Relaxed structures from a DFT study of these cases:
- a 2-atom Al cluster on TiN(111), with a full layer of F in the places of the next N
- a single Al adatom on TiN(111), with a full layer of F in the places of the next N
- a 3-atom Al cluster on TiN(111), with a full layer of F in the places of the next N
- a 4-atom Al cluster on TiN(111), with a full layer of F in the places of the next N
- a 5-atom Al cluster on TiN(111), with a full layer of F in the places of the next N
- a 6-atom Al cluster on TiN(111), with a full layer of F in the places of the next N

They can include metastable forms and reference structures, such as a clean host or a free molecule. Learned potentials proposed many of the starting structures, and made any amorphous part.

A slab (Al2F12N36O12Ti48, net moment 1 μB), relaxed in r2SCAN+rVV10 with the first 48 atoms held:
110
Lattice="10.3475 0 0 -5.1737 8.9612 0 0 0 27.9" pbc="T T F"
O 1.725 0 2
O 6.898 0 2
O -0.862 1.494 2
O 4.311 1.494 2
O 1.725 2.987 2
O 6.898 2.987 2
O -0.862 4.481 2
O 4.311 4.481 2
O -3.449 5.974 2
O 1.725 5.974 2
O -0.862 7.468 2
O 4.311 7.468 2
Ti 3.449 0 2.95
Ti 8.623 0 2.95
Ti 0.862 1.494 2.95
Ti 6.036 1.494 2.95
Ti -1.725 2.987 2.95
Ti 3.449 2.987 2.95
Ti 0.862 4.481 2.95
Ti 6.036 4.481 2.95
Ti -1.725 5.974 2.95
Ti 3.449 5.974 2.95
Ti -4.312 7.468 2.95
Ti 0.862 7.468 2.95
N 0 0 4.17
N 5.174 0 4.17
N 2.587 1.494 4.17
N 7.761 1.494 4.17
N 0 2.987 4.17
N 5.174 2.987 4.17
N -2.587 4.481 4.17
N 2.587 4.481 4.17
N 0 5.974 4.17
N 5.174 5.974 4.17
N -2.587 7.468 4.17
N 2.587 7.468 4.17
Ti 1.725 0 5.389
Ti 6.898 0 5.389
Ti -0.862 1.494 5.389
Ti 4.311 1.494 5.389
Ti 1.725 2.987 5.389
Ti 6.898 2.987 5.389
Ti -0.862 4.481 5.389
Ti 4.311 4.481 5.389
Ti -3.449 5.974 5.389
Ti 1.725 5.974 5.389
Ti -0.862 7.468 5.389
Ti 4.311 7.468 5.389
N 3.454 0.002 6.625
N 8.624 0 6.635
N 0.86 1.497 6.623
N 6.032 1.489 6.625
N -1.722 2.985 6.624
N 3.45 2.988 6.635
N 0.861 4.478 6.623
N 6.035 4.483 6.624
N -1.724 5.974 6.634
N 3.454 5.974 6.624
N 0.86 7.472 6.625
N 6.036 7.466 6.624
Ti 0.011 0 7.872
Ti 2.582 1.488 7.871
Ti 7.752 1.498 7.873
Ti -0.003 2.99 7.87
Ti 5.183 2.985 7.873
Ti 2.583 4.491 7.87
Ti 7.76 4.471 7.869
Ti 0.011 5.976 7.869
Ti 5.177 5.976 7.868
Ti -2.585 7.478 7.872
Ti 2.583 7.46 7.87
Ti -0.001 8.959 7.874
N 1.713 -0.001 9.007
N 6.904 2.999 9.008
N 1.731 5.964 9.012
N -0.854 1.505 9.108
N 4.322 1.477 9.124
N 1.709 2.99 9.1
N -0.857 4.467 9.109
N 4.319 4.496 9.107
N 6.884 5.974 9.101
N -0.852 7.486 9.129
N 4.323 7.455 9.106
N 1.704 8.957 9.12
Ti 3.342 0.006 10.165
Ti 0.899 1.435 10.183
Ti 6.09 1.586 10.167
Ti 3.447 2.991 10.172
Ti 8.555 2.983 10.182
Ti 6.068 4.424 10.181
Ti 0.902 4.514 10.166
Ti -1.748 5.969 10.152
Ti 3.387 5.978 10.18
Ti 0.921 7.395 10.157
Ti -4.278 7.526 10.184
Ti 3.454 8.959 10.171
F 0.002 2.994 11.368
F 5.175 5.977 11.366
F 10.323 -0.001 11.465
F 2.609 1.502 11.478
F 7.761 1.463 11.476
F 5.153 2.986 11.465
F -2.562 4.516 11.473
F 2.588 4.47 11.473
F -2.542 7.448 11.491
F 2.57 7.488 11.496
F 0.014 8.957 11.548
F -0.013 5.979 11.657
Al 5.298 0.045 13.523
Al -0.044 6.02 13.626

A slab (Al2F12N36O12Ti48, net moment 0.3 μB), relaxed in r2SCAN+rVV10 with the first 48 atoms held:
110
Lattice="10.3475 0 0 -5.1737 8.9612 0 0 0 27.9" pbc="T T F"
O 1.725 0 2
O 6.898 0 2
O -0.862 1.494 2
O 4.311 1.494 2
O 1.725 2.987 2
O 6.898 2.987 2
O -0.862 4.481 2
O 4.311 4.481 2
O -3.449 5.974 2
O 1.725 5.974 2
O -0.862 7.468 2
O 4.311 7.468 2
Ti 3.449 0 2.95
Ti 8.623 0 2.95
Ti 0.862 1.494 2.95
Ti 6.036 1.494 2.95
Ti -1.725 2.987 2.95
Ti 3.449 2.987 2.95
Ti 0.862 4.481 2.95
Ti 6.036 4.481 2.95
Ti -1.725 5.974 2.95
Ti 3.449 5.974 2.95
Ti -4.312 7.468 2.95
Ti 0.862 7.468 2.95
N 0 0 4.17
N 5.174 0 4.17
N 2.587 1.494 4.17
N 7.761 1.494 4.17
N 0 2.987 4.17
N 5.174 2.987 4.17
N -2.587 4.481 4.17
N 2.587 4.481 4.17
N 0 5.974 4.17
N 5.174 5.974 4.17
N -2.587 7.468 4.17
N 2.587 7.468 4.17
Ti 1.725 0 5.389
Ti 6.898 0 5.389
Ti -0.862 1.494 5.389
Ti 4.311 1.494 5.389
Ti 1.725 2.987 5.389
Ti 6.898 2.987 5.389
Ti -0.862 4.481 5.389
Ti 4.311 4.481 5.389
Ti -3.449 5.974 5.389
Ti 1.725 5.974 5.389
Ti -0.862 7.468 5.389
Ti 4.311 7.468 5.389
N 8.624 0.003 6.619
N 0.867 1.486 6.621
N 6.036 1.489 6.623
N 3.446 2.988 6.62
N 8.617 2.988 6.626
N 0.862 4.489 6.625
N 6.041 4.483 6.63
N -1.72 5.969 6.625
N 3.453 5.971 6.625
N -4.312 7.468 6.621
N 0.853 7.462 6.63
N -1.726 8.96 6.625
Ti 0.007 2.984 7.812
Ti 5.169 2.975 7.835
Ti -2.584 7.455 7.84
Ti 2.588 7.47 7.83
Ti 10.341 0.004 7.876
Ti 2.592 1.502 7.879
Ti 7.757 1.486 7.88
Ti -2.579 4.484 7.894
Ti 2.589 4.481 7.881
Ti -0.01 5.971 7.904
Ti 5.178 5.972 7.887
Ti -0.005 8.957 7.886
N 1.746 2.978 9.044
N 1.704 0.026 9.087
N 6.895 0.021 9.055
N 4.298 1.468 9.077
N 9.479 1.471 9.068
N 6.919 2.992 9.101
N -0.888 4.535 9.129
N 4.311 4.484 9.09
N 1.705 5.942 9.107
N -3.449 5.978 9.053
N -0.856 7.456 9.117
N 4.341 7.469 9.071
Ti 6.006 1.51 10.164
Ti 0.838 1.554 10.179
Ti -1.662 2.974 10.154
Ti 3.481 2.969 10.164
Ti 0.853 4.377 10.161
Ti 6.033 4.499 10.175
Ti 3.44 6.019 10.164
Ti -4.272 7.456 10.186
Ti 0.931 7.51 10.153
Ti -1.751 8.934 10.176
Ti 3.426 8.908 10.164
Ti -1.852 6.085 10.277
F 0.008 0.014 11.408
F 2.568 1.484 11.434
F 7.778 1.498 11.409
F 5.18 2.992 11.444
F 7.776 4.377 11.442
F 2.578 4.466 11.409
F 5.157 5.99 11.441
F -0.012 8.939 11.442
F 2.588 7.463 11.485
F 0.188 5.917 11.566
F -0.047 3.04 11.812
F -1.928 6.708 12.387
Al -0.599 6.044 13.332
Al -0.551 3.121 13.65

A slab (Al2F12N36O12Ti48, net moment 0.9 μB), relaxed in RPBE with the first 48 atoms held:
110
Lattice="10.3475 0 0 -5.1737 8.9612 0 0 0 27.9" pbc="T T F"
O 1.725 0 2
O 6.898 0 2
O -0.862 1.494 2
O 4.311 1.494 2
O 1.725 2.987 2
O 6.898 2.987 2
O -0.862 4.481 2
O 4.311 4.481 2
O -3.449 5.974 2
O 1.725 5.974 2
O -0.862 7.468 2
O 4.311 7.468 2
Ti 3.449 0 2.95
Ti 8.623 0 2.95
Ti 0.862 1.494 2.95
Ti 6.036 1.494 2.95
Ti -1.725 2.987 2.95
Ti 3.449 2.987 2.95
Ti 0.862 4.481 2.95
Ti 6.036 4.481 2.95
Ti -1.725 5.974 2.95
Ti 3.449 5.974 2.95
Ti -4.312 7.468 2.95
Ti 0.862 7.468 2.95
N 0 0 4.17
N 5.174 0 4.17
N 2.587 1.494 4.17
N 7.761 1.494 4.17
N 0 2.987 4.17
N 5.174 2.987 4.17
N -2.587 4.481 4.17
N 2.587 4.481 4.17
N 0 5.974 4.17
N 5.174 5.974 4.17
N -2.587 7.468 4.17
N 2.587 7.468 4.17
Ti 1.725 0 5.389
Ti 6.898 0 5.389
Ti -0.862 1.494 5.389
Ti 4.311 1.494 5.389
Ti 1.725 2.987 5.389
Ti 6.898 2.987 5.389
Ti -0.862 4.481 5.389
Ti 4.311 4.481 5.389
Ti -3.449 5.974 5.389
Ti 1.725 5.974 5.389
Ti -0.862 7.468 5.389
Ti 4.311 7.468 5.389
N 3.454 0.002 6.66
N 8.624 0 6.668
N 0.86 1.497 6.658
N 6.032 1.488 6.659
N -1.722 2.985 6.659
N 3.449 2.989 6.668
N 0.861 4.479 6.658
N 6.035 4.483 6.658
N -1.724 5.974 6.668
N 3.454 5.975 6.659
N -4.311 7.466 6.658
N 0.86 7.472 6.659
Ti 0.011 0 7.92
Ti 2.583 1.49 7.92
Ti 7.752 1.495 7.922
Ti -0.003 2.991 7.923
Ti 5.181 2.984 7.921
Ti 2.583 4.493 7.919
Ti 7.76 4.47 7.918
Ti 0.009 5.977 7.92
Ti 5.179 5.976 7.921
Ti -2.583 7.477 7.922
Ti 2.582 7.461 7.92
Ti -0.001 8.958 7.929
N 1.719 -0.001 9.082
N 6.901 2.994 9.082
N 1.725 5.97 9.089
N -0.855 1.504 9.186
N 4.32 1.478 9.202
N 1.709 2.994 9.181
N -0.857 4.47 9.189
N 4.319 4.495 9.185
N 6.892 5.974 9.182
N -0.852 7.483 9.21
N 4.321 7.456 9.185
N 1.704 8.952 9.202
Ti 3.347 0.005 10.268
Ti 0.899 1.434 10.279
Ti 6.088 1.582 10.267
Ti 3.448 2.991 10.271
Ti 8.555 2.983 10.278
Ti 6.068 4.422 10.277
Ti 0.901 4.518 10.27
Ti -1.744 5.969 10.261
Ti 3.384 5.976 10.279
Ti 0.916 7.395 10.268
Ti -4.279 7.528 10.28
Ti 3.455 8.96 10.272
F 0.001 2.995 11.525
F 5.176 5.976 11.52
F 10.327 -0.001 11.623
F 2.609 1.499 11.634
F 7.757 1.468 11.633
F 5.159 2.981 11.623
F -2.562 4.512 11.631
F 2.588 4.469 11.632
F -2.544 7.452 11.647
F 2.57 7.486 11.653
F 5.191 0 11.79
F 0 5.977 11.905
Al 5.291 0.073 13.801
Al -0.032 5.998 13.905

A slab (Al2F12N36O12Ti48, net moment 1 μB), relaxed in PBEsol with the first 48 atoms held:
110
Lattice="10.3475 0 0 -5.1737 8.9612 0 0 0 27.9" pbc="T T F"
O 1.725 0 2
O 6.898 0 2
O -0.862 1.494 2
O 4.311 1.494 2
O 1.725 2.987 2
O 6.898 2.987 2
O -0.862 4.481 2
O 4.311 4.481 2
O -3.449 5.974 2
O 1.725 5.974 2
O -0.862 7.468 2
O 4.311 7.468 2
Ti 3.449 0 2.95
Ti 8.623 0 2.95
Ti 0.862 1.494 2.95
Ti 6.036 1.494 2.95
Ti -1.725 2.987 2.95
Ti 3.449 2.987 2.95
Ti 0.862 4.481 2.95
Ti 6.036 4.481 2.95
Ti -1.725 5.974 2.95
Ti 3.449 5.974 2.95
Ti -4.312 7.468 2.95
Ti 0.862 7.468 2.95
N 0 0 4.17
N 5.174 0 4.17
N 2.587 1.494 4.17
N 7.761 1.494 4.17
N 0 2.987 4.17
N 5.174 2.987 4.17
N -2.587 4.481 4.17
N 2.587 4.481 4.17
N 0 5.974 4.17
N 5.174 5.974 4.17
N -2.587 7.468 4.17
N 2.587 7.468 4.17
Ti 1.725 0 5.389
Ti 6.898 0 5.389
Ti -0.862 1.494 5.389
Ti 4.311 1.494 5.389
Ti 1.725 2.987 5.389
Ti 6.898 2.987 5.389
Ti -0.862 4.481 5.389
Ti 4.311 4.481 5.389
Ti -3.449 5.974 5.389
Ti 1.725 5.974 5.389
Ti -0.862 7.468 5.389
Ti 4.311 7.468 5.389
N 3.45 0.003 6.613
N 8.625 0 6.613
N 0.863 1.494 6.612
N 6.035 1.492 6.612
N 3.448 2.99 6.613
N 8.622 2.985 6.612
N 0.861 4.482 6.612
N 6.036 4.48 6.612
N -1.724 5.972 6.613
N 3.452 5.975 6.613
N -4.31 7.468 6.612
N 0.861 7.468 6.613
Ti 0.008 0 7.85
Ti 2.586 1.499 7.848
Ti 7.758 1.488 7.848
Ti -0.004 2.988 7.846
Ti 5.172 2.986 7.844
Ti 2.583 4.49 7.849
Ti 7.759 4.472 7.847
Ti -2.583 7.47 7.841
Ti 2.587 7.466 7.844
Ti 0 5.976 7.851
Ti 5.18 5.975 7.851
Ti -0.002 8.959 7.854
N 1.726 2.982 9.043
N 6.901 2.992 9.04
N 6.894 5.976 9.043
N -3.45 8.96 9.042
N 6.894 0.003 9.057
N -0.863 1.494 9.054
N 4.314 1.489 9.066
N -0.859 4.485 9.066
N 4.311 4.483 9.055
N 1.721 5.971 9.052
N -0.857 7.468 9.077
N 4.312 7.467 9.055
Ti 3.406 -0.001 10.109
Ti 8.626 0.002 10.122
Ti 0.862 1.487 10.126
Ti 6.058 1.536 10.108
Ti -1.726 2.989 10.126
Ti 3.451 2.989 10.125
Ti 0.887 4.444 10.11
Ti 6.037 4.48 10.126
Ti -1.768 5.973 10.104
Ti 3.446 5.972 10.126
Ti -4.314 7.472 10.128
Ti 0.901 7.464 10.097
F 2.598 1.485 11.403
F 7.751 1.48 11.409
F 0.002 2.994 11.394
F 5.172 2.982 11.399
F -2.575 4.494 11.404
F 2.577 4.489 11.409
F 5.171 5.976 11.387
F -2.56 7.465 11.422
F 2.562 7.475 11.433
F 5.17 8.96 11.394
F 0.017 5.989 11.59
F 0.034 8.956 11.592
Al 5.579 -0.001 13.528
Al 0.046 6 13.569

A slab (Al3F12N36O12Ti48, net moment 1 μB), relaxed in r2SCAN+rVV10 with the first 48 atoms held:
111
Lattice="10.3475 0 0 -5.1737 8.9612 0 0 0 27.9" pbc="T T F"
O 1.725 0 2
O 6.898 0 2
O -0.862 1.494 2
O 4.311 1.494 2
O 1.725 2.987 2
O 6.898 2.987 2
O -0.862 4.481 2
O 4.311 4.481 2
O -3.449 5.974 2
O 1.725 5.974 2
O -0.862 7.468 2
O 4.311 7.468 2
Ti 3.449 0 2.95
Ti 8.623 0 2.95
Ti 0.862 1.494 2.95
Ti 6.036 1.494 2.95
Ti -1.725 2.987 2.95
Ti 3.449 2.987 2.95
Ti 0.862 4.481 2.95
Ti 6.036 4.481 2.95
Ti -1.725 5.974 2.95
Ti 3.449 5.974 2.95
Ti -4.312 7.468 2.95
Ti 0.862 7.468 2.95
N 0 0 4.17
N 5.174 0 4.17
N 2.587 1.494 4.17
N 7.761 1.494 4.17
N 0 2.987 4.17
N 5.174 2.987 4.17
N -2.587 4.481 4.17
N 2.587 4.481 4.17
N 0 5.974 4.17
N 5.174 5.974 4.17
N -2.587 7.468 4.17
N 2.587 7.468 4.17
Ti 1.725 0 5.389
Ti 6.898 0 5.389
Ti -0.862 1.494 5.389
Ti 4.311 1.494 5.389
Ti 1.725 2.987 5.389
Ti 6.898 2.987 5.389
Ti -0.862 4.481 5.389
Ti 4.311 4.481 5.389
Ti -3.449 5.974 5.389
Ti 1.725 5.974 5.389
Ti -0.862 7.468 5.389
Ti 4.311 7.468 5.389
N 3.449 0 6.624
N 8.622 0 6.625
N 0.863 1.494 6.625
N 6.036 1.493 6.625
N -1.724 2.987 6.623
N 3.449 2.987 6.625
N 0.863 4.48 6.624
N 6.036 4.481 6.625
N -1.725 5.975 6.625
N 3.449 5.974 6.623
N -4.311 7.468 6.625
N 0.862 7.469 6.625
Ti 0 -0.001 7.874
Ti 5.17 0.001 7.875
Ti 2.589 1.491 7.875
Ti 7.762 1.496 7.872
Ti -0.002 2.988 7.874
Ti 5.174 2.987 7.875
Ti -2.585 4.479 7.873
Ti 2.587 4.483 7.873
Ti 0 5.974 7.873
Ti 5.171 5.975 7.872
Ti -2.586 7.471 7.876
Ti 2.589 7.466 7.874
N 1.727 -0.001 9.082
N 6.897 0 9.087
N 4.31 1.492 9.081
N 9.483 1.495 9.08
N 1.725 2.987 9.087
N 6.901 2.988 9.078
N -0.862 4.478 9.077
N 4.311 4.484 9.08
N -3.449 5.976 9.087
N 1.727 5.972 9.078
N -0.864 7.47 9.084
N 4.309 7.467 9.077
Ti 3.449 0.003 10.179
Ti 0.858 1.487 10.167
Ti 6.033 1.503 10.167
Ti -1.725 2.99 10.169
Ti 3.458 2.987 10.168
Ti 0.857 4.487 10.168
Ti 6.034 4.475 10.168
Ti -1.715 5.969 10.168
Ti 3.45 5.977 10.169
Ti 0.861 7.458 10.167
Ti 6.027 7.475 10.168
Ti 3.456 8.96 10.168
F 5.196 0 11.41
F 10.345 0.001 11.435
F 2.576 1.512 11.415
F 7.759 1.492 11.42
F 0.002 2.987 11.42
F 5.175 2.99 11.434
F -2.588 4.482 11.423
F 2.586 4.48 11.418
F 0.002 5.972 11.435
F 5.175 5.973 11.421
F -2.598 7.451 11.406
F 2.586 7.47 11.423
Al 2.144 0.361 14.822
Al 4.618 0.831 14.762
Al -1.366 7.428 14.852

A slab (Al3F12N36O12Ti48), relaxed in r2SCAN+rVV10 with the first 48 atoms held:
111
Lattice="10.3475 0 0 -5.1737 8.9612 0 0 0 27.9" pbc="T T F"
O 1.725 0 2
O 6.898 0 2
O -0.862 1.494 2
O 4.311 1.494 2
O 1.725 2.987 2
O 6.898 2.987 2
O -0.862 4.481 2
O 4.311 4.481 2
O -3.449 5.974 2
O 1.725 5.974 2
O -0.862 7.468 2
O 4.311 7.468 2
Ti 3.449 0 2.95
Ti 8.623 0 2.95
Ti 0.862 1.494 2.95
Ti 6.036 1.494 2.95
Ti -1.725 2.987 2.95
Ti 3.449 2.987 2.95
Ti 0.862 4.481 2.95
Ti 6.036 4.481 2.95
Ti -1.725 5.974 2.95
Ti 3.449 5.974 2.95
Ti -4.312 7.468 2.95
Ti 0.862 7.468 2.95
N 0 0 4.17
N 5.174 0 4.17
N 2.587 1.494 4.17
N 7.761 1.494 4.17
N 0 2.987 4.17
N 5.174 2.987 4.17
N -2.587 4.481 4.17
N 2.587 4.481 4.17
N 0 5.974 4.17
N 5.174 5.974 4.17
N -2.587 7.468 4.17
N 2.587 7.468 4.17
Ti 1.725 0 5.389
Ti 6.898 0 5.389
Ti -0.862 1.494 5.389
Ti 4.311 1.494 5.389
Ti 1.725 2.987 5.389
Ti 6.898 2.987 5.389
Ti -0.862 4.481 5.389
Ti 4.311 4.481 5.389
Ti -3.449 5.974 5.389
Ti 1.725 5.974 5.389
Ti -0.862 7.468 5.389
Ti 4.311 7.468 5.389
N 8.623 0.006 6.626
N 0.863 1.496 6.632
N 6.041 1.491 6.625
N 3.446 2.989 6.622
N 8.62 2.982 6.624
N 0.863 4.483 6.624
N 6.038 4.482 6.63
N -1.724 5.978 6.627
N 3.45 5.971 6.619
N -4.311 7.469 6.624
N 0.861 7.468 6.633
N -1.723 8.959 6.623
Ti 0.01 0 7.873
Ti 5.176 0.003 7.881
Ti 2.596 1.488 7.874
Ti 7.758 1.492 7.884
Ti -0.009 2.998 7.869
Ti 5.173 2.98 7.859
Ti -2.574 4.474 7.878
Ti 2.579 4.481 7.866
Ti -0.002 5.967 7.875
Ti 5.176 5.983 7.867
Ti -2.589 7.473 7.86
Ti 2.595 7.467 7.858
N 4.296 1.488 9.027
N -0.856 4.492 9.031
N 4.312 7.454 9.014
N 6.901 0.022 9.122
N 9.456 1.464 9.133
N 1.725 2.995 9.101
N 6.913 2.981 9.098
N 4.295 4.5 9.085
N -3.44 5.991 9.107
N 1.726 5.959 9.078
N -0.833 7.472 9.123
N -3.452 8.946 9.089
Ti 5.946 1.534 10.148
Ti 3.441 0.04 10.169
Ti 0.868 1.488 10.17
Ti 3.481 2.958 10.169
Ti -1.68 3.062 10.166
Ti 0.815 4.491 10.182
Ti 6.034 4.474 10.162
Ti -1.69 5.944 10.177
Ti 3.454 6.007 10.174
Ti 0.933 7.461 10.217
Ti 5.969 7.477 10.187
Ti 3.463 8.83 10.203
F 5.175 0.02 11.437
F 2.577 1.507 11.442
F 0.005 2.974 11.448
F 2.592 4.497 11.382
F 7.751 4.485 11.446
F 5.163 5.95 11.44
F -2.593 7.469 11.376
F -0.013 0.037 11.476
F 5.176 3.012 11.457
F 0.025 6.007 11.47
F 7.724 1.548 11.555
F 2.469 8.15 12.054
Al 7.513 0.574 13.203
Al 7.291 2.432 14.993
Al 7.281 0.065 15.717

A slab (Al3F12N36O12Ti48, net moment 0.1 μB), relaxed in r2SCAN+rVV10 with the first 48 atoms held:
111
Lattice="10.3475 0 0 -5.1737 8.9612 0 0 0 27.9" pbc="T T F"
O 1.725 0 2
O 6.898 0 2
O -0.862 1.494 2
O 4.311 1.494 2
O 1.725 2.987 2
O 6.898 2.987 2
O -0.862 4.481 2
O 4.311 4.481 2
O -3.449 5.974 2
O 1.725 5.974 2
O -0.862 7.468 2
O 4.311 7.468 2
Ti 3.449 0 2.95
Ti 8.623 0 2.95
Ti 0.862 1.494 2.95
Ti 6.036 1.494 2.95
Ti -1.725 2.987 2.95
Ti 3.449 2.987 2.95
Ti 0.862 4.481 2.95
Ti 6.036 4.481 2.95
Ti -1.725 5.974 2.95
Ti 3.449 5.974 2.95
Ti -4.312 7.468 2.95
Ti 0.862 7.468 2.95
N 0 0 4.17
N 5.174 0 4.17
N 2.587 1.494 4.17
N 7.761 1.494 4.17
N 0 2.987 4.17
N 5.174 2.987 4.17
N -2.587 4.481 4.17
N 2.587 4.481 4.17
N 0 5.974 4.17
N 5.174 5.974 4.17
N -2.587 7.468 4.17
N 2.587 7.468 4.17
Ti 1.725 0 5.389
Ti 6.898 0 5.389
Ti -0.862 1.494 5.389
Ti 4.311 1.494 5.389
Ti 1.725 2.987 5.389
Ti 6.898 2.987 5.389
Ti -0.862 4.481 5.389
Ti 4.311 4.481 5.389
Ti -3.449 5.974 5.389
Ti 1.725 5.974 5.389
Ti -0.862 7.468 5.389
Ti 4.311 7.468 5.389
N 8.621 0.008 6.622
N 0.86 1.495 6.634
N 6.039 1.491 6.62
N -1.725 2.988 6.625
N 3.444 2.988 6.626
N 0.868 4.481 6.625
N 6.037 4.482 6.635
N -1.725 5.975 6.627
N 3.448 5.97 6.625
N -4.311 7.468 6.624
N 0.859 7.467 6.631
N -1.728 8.958 6.625
Ti 5.163 0.003 7.869
Ti 2.584 1.485 7.874
Ti 7.759 1.506 7.87
Ti -0.002 3.001 7.869
Ti 5.167 2.977 7.854
Ti -2.578 4.482 7.878
Ti 2.591 4.48 7.879
Ti 0.001 5.96 7.879
Ti 5.169 5.98 7.876
Ti -2.593 7.462 7.864
Ti 2.595 7.472 7.855
Ti 5.168 8.953 7.873
N 4.319 1.481 9.001
N -0.869 4.482 9.028
N 4.323 7.484 9.013
N 6.889 0.027 9.096
N 9.475 1.495 9.107
N 1.759 3.001 9.131
N 6.911 2.974 9.092
N 4.292 4.488 9.12
N 1.728 5.958 9.103
N 6.888 5.966 9.127
N -0.883 7.467 9.111
N -3.445 8.945 9.102
Ti 3.455 6.079 10.136
Ti 3.479 0.066 10.188
Ti 0.863 1.495 10.175
Ti 5.985 1.492 10.179
Ti 3.531 2.901 10.182
Ti -1.69 3.038 10.186
Ti 6.032 4.428 10.17
Ti 0.773 4.475 10.179
Ti -1.702 5.924 10.184
Ti 0.867 7.466 10.167
Ti 5.996 7.499 10.176
Ti 3.463 8.906 10.177
F 7.739 1.501 11.372
F -2.598 7.468 11.377
F -0.001 0.016 11.453
F 2.568 1.513 11.469
F 0.014 2.975 11.465
F 7.706 4.474 11.469
F 0.012 5.985 11.456
F 2.56 7.468 11.465
F 0.021 8.949 11.452
F 2.744 4.534 11.559
F 4.99 5.827 11.681
F 4.927 3.358 11.849
Al 4.143 4.64 12.966
Al 2.88 5.65 15.036
Al 4.876 4.246 15.443

A slab (Al3F12N36O12Ti48), relaxed in r2SCAN+rVV10 with the first 48 atoms held:
111
Lattice="10.3475 0 0 -5.1737 8.9612 0 0 0 27.9" pbc="T T F"
O 1.725 0 2
O 6.898 0 2
O -0.862 1.494 2
O 4.311 1.494 2
O 1.725 2.987 2
O 6.898 2.987 2
O -0.862 4.481 2
O 4.311 4.481 2
O -3.449 5.974 2
O 1.725 5.974 2
O -0.862 7.468 2
O 4.311 7.468 2
Ti 3.449 0 2.95
Ti 8.623 0 2.95
Ti 0.862 1.494 2.95
Ti 6.036 1.494 2.95
Ti -1.725 2.987 2.95
Ti 3.449 2.987 2.95
Ti 0.862 4.481 2.95
Ti 6.036 4.481 2.95
Ti -1.725 5.974 2.95
Ti 3.449 5.974 2.95
Ti -4.312 7.468 2.95
Ti 0.862 7.468 2.95
N 0 0 4.17
N 5.174 0 4.17
N 2.587 1.494 4.17
N 7.761 1.494 4.17
N 0 2.987 4.17
N 5.174 2.987 4.17
N -2.587 4.481 4.17
N 2.587 4.481 4.17
N 0 5.974 4.17
N 5.174 5.974 4.17
N -2.587 7.468 4.17
N 2.587 7.468 4.17
Ti 1.725 0 5.389
Ti 6.898 0 5.389
Ti -0.862 1.494 5.389
Ti 4.311 1.494 5.389
Ti 1.725 2.987 5.389
Ti 6.898 2.987 5.389
Ti -0.862 4.481 5.389
Ti 4.311 4.481 5.389
Ti -3.449 5.974 5.389
Ti 1.725 5.974 5.389
Ti -0.862 7.468 5.389
Ti 4.311 7.468 5.389
N 3.452 0.005 6.621
N 0.862 1.494 6.629
N 6.041 1.504 6.625
N 3.456 2.997 6.625
N 8.611 2.988 6.625
N 0.857 4.481 6.621
N 6.036 4.481 6.628
N -1.736 5.974 6.624
N 3.455 5.965 6.625
N -4.306 7.458 6.624
N 0.862 7.468 6.629
N 3.452 8.957 6.621
Ti 5.177 0.023 7.86
Ti 2.605 1.508 7.86
Ti 7.772 1.475 7.863
Ti -0.021 2.995 7.86
Ti 5.177 2.992 7.888
Ti 2.565 4.481 7.864
Ti 7.754 4.481 7.889
Ti -0.021 5.967 7.86
Ti 5.177 5.969 7.889
Ti -2.576 7.487 7.863
Ti 2.604 7.453 7.86
Ti 5.178 8.939 7.86
N 1.739 0.008 9.079
N 4.324 1.516 9.066
N 9.484 1.478 9.079
N 1.711 2.996 9.079
N 6.892 2.998 9.099
N -0.888 4.481 9.065
N 4.324 4.481 9.099
N 1.711 5.965 9.079
N 6.892 5.964 9.099
N 4.324 7.446 9.065
N -0.863 7.484 9.079
N 1.739 8.954 9.079
Ti 3.478 0.051 10.165
Ti 0.862 1.493 10.152
Ti 6.027 1.526 10.19
Ti 3.481 2.995 10.19
Ti 8.601 3.011 10.19
Ti 0.803 4.481 10.166
Ti -1.746 5.951 10.19
Ti 3.48 5.968 10.19
Ti 6.027 7.438 10.19
Ti 0.863 7.467 10.152
Ti 3.479 8.91 10.166
Ti 6.036 4.481 10.414
F 0.024 0.043 11.412
F 7.831 1.372 11.375
F 2.538 1.494 11.412
F 0.025 2.945 11.412
F 2.446 4.481 11.375
F 0.025 6.016 11.412
F 2.538 7.468 11.412
F -2.516 7.59 11.376
F 0.024 8.919 11.412
Al 5.226 3.079 12.412
Al 7.656 4.481 12.413
Al 5.226 5.884 12.413
F 4.847 2.422 13.873
F -1.932 4.482 13.872
F 4.846 6.543 13.872
